Calculated properties

r2SCAN meta-GGA gives N on O's site next to Sn on Hf's site in monoclinic HfO2 in P21/c (charge -1, on the O site with 4 Hf at 2.14 to 2.25 Å) (remark: such values missed their lab check) an initial-state O 1s binding-energy shift from the perfect crystal (one atom 3.2 Å from the defect's centre) of -0.18 eV, an initial-state O 1s binding-energy shift from the perfect crystal (one atom 3.3 Å from the defect's centre) of -0.22 eV, an initial-state O 1s binding-energy shift from the perfect crystal (one atom 3.4 Å from the defect's centre) of -0.31 eV, an initial-state O 1s binding-energy shift from the perfect crystal (one atom 3.5 Å from the defect's centre) of -0.24 eV, an initial-state O 1s binding-energy shift from the perfect crystal (one atom 3.6 Å from the defect's centre) of -0.20 eV and an initial-state O 1s binding-energy shift from the perfect crystal (one atom 4.7 Å from the defect's centre) of -0.27 eV.

r2SCAN meta-GGA predicts that the complex formed by an O monovacancy and an As substitutional on Si (VO–AsSi) in α-quartz silica in P3_221 (charge state -1) (remark: such values missed their lab check) has an initial-state O 1s binding-energy shift from the perfect crystal (one atom 2.0 Å from the defect's centre) of -1.15 eV, an initial-state O 1s binding-energy shift from the perfect crystal (one atom 2.1 Å from the defect's centre) of -1.23 eV, an initial-state O 1s binding-energy shift from the perfect crystal (one atom 2.6 Å from the defect's centre) of -2.88 eV, an initial-state O 1s binding-energy shift from the perfect crystal (one atom 2.9 Å from the defect's centre) of -1.08 eV, an initial-state O 1s binding-energy shift from the perfect crystal (one atom 3.2 Å from the defect's centre) of -1.04 eV and an initial-state O 1s binding-energy shift from the perfect crystal (one atom 3.3 Å from the defect's centre) of -1.15 eV.